DFT results

formula	symmetry	theory	E_f [eV per atom]
rhombohedral K2HgUCl6	No. 146	r2SCAN+U	-1.9